Simulation summary

Q: What does DFT-r2SCAN give for CsBaScGe2O7 (No. 2)?
A: The net magnetic moment is 0.00 μB/atom.

Q: What does DFT-r2SCAN give for CsLaO2 (No. 164)?
A: The net magnetic moment is 0.00 μB/atom.

Task: estimate the DFT-r2SCAN result for Bi2CuFeO6 (No. 146).
Answer: net magnetic moment 0.30 μB/atom

Q: What does DFT-PBE give for SrLa2Ir3Sn3 (No. 38)?
A: The net magnetic moment is 0.00 μB/atom.

Task: estimate the DFT-r2SCAN result for MoP2 (No. 36).
Answer: net magnetic moment 0.00 μB/atom

Task: estimate the r2SCAN+U result for NaMn2O4 (No. 10) (remark: the magnetic order is undecided).
Answer: net magnetic moment 1.00 μB/atom

Q: What does DFT-PBEsol give for CaCu2Be3 (P6/mmm)?
A: The net magnetic moment is 0.00 μB/atom.

Task: estimate the DFT-PBE result for Pa2O5 (No. 166).
Answer: net magnetic moment 0.00 μB/atom

Task: estimate the r2SCAN+rVV10 result for Tl2CaF4 (No. 139).
Answer: net magnetic moment 0.00 μB/atom

Task: estimate the HSE06+D3 result for Zn2P2Se6 (No. 148).
Answer: net magnetic moment 0.00 μB/atom

Q: What does vdW-DF-cx give for InOBr (No. 59)?
A: The net magnetic moment is 0.00 μB/atom.

Q: What does DFT-r2SCAN give for Ba3SiO5 (I4/mcm)?
A: The net magnetic moment is 0.00 μB/atom.